At the hybrid DFT (HSE06) level, lead on the carbon site in 3C-SiC shows a d_min(Pb–Si), q = 0 of 2.29 Å and a magnitude of the Pb displacement from its lattice site for defect charge 0 of 0.00 Å.